Simulation summary

Calculations on ordered Cd0.8Hg0.2Se0.2Te0.8 [I4mm, #107] with PET-OMAD-S (machine-learned potential) (remark: without LO-TO splitting) yield a highest optical phonon frequency at Γ of 144 cm-1. Calculations on FeNi8Cu2 [C2/m, #12] with EAM (force field) (remark: without LO-TO splitting) yield a highest optical phonon frequency at Γ of 298 cm-1. With PBEsol, we obtain for Ag2SrSnSe4 [I-42m, #121] (remark: without LO-TO splitting) a highest optical phonon frequency at Γ of 231 cm-1. With MACE-MPA-0 (machine-learned potential), we obtain for Ba2BO3Br [P321, #150] (remark: without LO-TO splitting) a highest optical phonon frequency at Γ of 1184 cm-1. Calculations on V3Co2 [P4/mmm] with PET-OMat-S (machine-learned potential) (remark: without LO-TO splitting) yield a highest optical phonon frequency at Γ of 316 cm-1. With SevenNet-0+D3(BJ) (machine-learned potential), we obtain for C6H6N2OS2 [P21, #4] (at 0.5 GPa) (remark: doubtful: it relaxed to a cell whose proportions differ from the given one's by over 8%; without LO-TO splitting) a highest optical phonon frequency at Γ of 3336 cm-1. Calculations on PbZnTe2 [R3m, #160] (-2% (0001) biaxial strain) with HSE06+D3 (remark: without LO-TO splitting) yield a highest optical phonon frequency at Γ of 220 cm-1. Calculations on C26H28N4O2 [P21/c, #14] with rVV10 (remark: without LO-TO splitting) yield a highest optical phonon frequency at Γ of 3133 cm-1. Calculations on Ga2Al4P3Sb3 [Pmm2] with PET-MAD-S 1.6 (machine-learned potential) (remark: without LO-TO splitting) yield a highest optical phonon frequency at Γ of 407 cm-1. With PBEsol, we obtain for ScMnNS [P4/mmm, #123] (remark: without LO-TO splitting) a highest optical phonon frequency at Γ of 426 cm-1. With PET-OMat-S (machine-learned potential), we obtain for MnFePdNi5 [P4/mmm, #123] (remark: without LO-TO splitting) a highest optical phonon frequency at Γ of 271 cm-1. Calculations on PtIrNi2Al4 [Pmm2] with MACE-MPA-0 (machine-learned potential) (remark: without LO-TO splitting) yield a highest optical phonon frequency at Γ of 330 cm-1. With PET-MAD-S 1.6 (machine-learned potential), we obtain for MgHg4Zn3Te8 [P3m1] (remark: without LO-TO splitting) a highest optical phonon frequency at Γ of 279 cm-1. Calculations on MoTeSe [Pmn21] with PBEsol (remark: without LO-TO splitting) yield a highest optical phonon frequency at Γ of 247 cm-1. Calculations on CoMn2NbO6 [P1, #1] with PBEsol (remark: without LO-TO splitting) yield a highest optical phonon frequency at Γ of 643 cm-1. Calculations on La2Rh2PdSn3 [Amm2, #38] with PET-MAD-S 1.6 (machine-learned potential) (remark: without LO-TO splitting) yield a highest optical phonon frequency at Γ of 210 cm-1. With SevenNet-l3i5+D3(BJ) (machine-learned potential), we obtain for In6GaAs7 [R3] (remark: without LO-TO splitting) a highest optical phonon frequency at Γ of 221 cm-1. With SevenNet-0 (machine-learned potential), we obtain for ordered Rb0.8Na0.2H [R-3m, #166] (remark: without LO-TO splitting) a highest optical phonon frequency at Γ of 569 cm-1. Calculations on Fe3Pt2Ni5 [P3m1, #156] with MACE-MPA-0 (machine-learned potential) (remark: without LO-TO splitting) yield a highest optical phonon frequency at Γ of 255 cm-1. Calculations on BaMg2As2O8 [R-3, #148] with SevenNet-0 (machine-learned potential) (remark: without LO-TO splitting) yield a highest optical phonon frequency at Γ of 869 cm-1. Calculations on GaTaO4 [C2/m] with PET-OMat-S (machine-learned potential) (remark: without LO-TO splitting) yield a highest optical phonon frequency at Γ of 905 cm-1. With SevenNet-0 (machine-learned potential), we obtain for Ca2TaN3 [C2/m] (remark: without LO-TO splitting) a highest optical phonon frequency at Γ of 587 cm-1. Calculations on Hf6Zn4CdSi [Cmmm] with PET-MAD-S 1.6 (machine-learned potential) (remark: without LO-TO splitting) yield a highest optical phonon frequency at Γ of 325 cm-1. With SevenNet-0+D3(BJ) (machine-learned potential), we obtain for Al2SnO5 [Pnnm, #58] (remark: without LO-TO splitting) a highest optical phonon frequency at Γ of 955 cm-1.